Computed values

## Ru (space group P63/mmc), Mn-Mn pair (Mn on Ru's site), 96-atom host supercell
PBEsol on rescaled r2SCAN geometries results
remark: not checked against measurements; the functionals find different magnetic states; only an order of magnitude, with no vibrational entropy
log10 of the equilibrium association constant K = [XY]/([X][Y]) in dilute solution at 100 °C (pair and free-solute concentrations per host atom): 1.2
log10 of the equilibrium association constant K = [XY]/([X][Y]) in dilute solution at 400 °C (pair and free-solute concentrations per host atom): 1.1

## Mo (space group Im-3m), Mn-C pair (Mn on Mo's site and interstitial C), 108-atom host supercell
r2SCAN meta-GGA results
remark: not checked against measurements; the functionals find different magnetic states; this functional magnetizes the host in some of these cells, perhaps spuriously; the interaction reaches far, so further shells and periodic images may matter; only an order of magnitude, with no vibrational entropy
log10 of the equilibrium association constant K = [XY]/([X][Y]) in dilute solution at 100 °C (pair and free-solute concentrations per host atom): 10.3
log10 of the equilibrium association constant K = [XY]/([X][Y]) in dilute solution at 400 °C (pair and free-solute concentrations per host atom): 5.9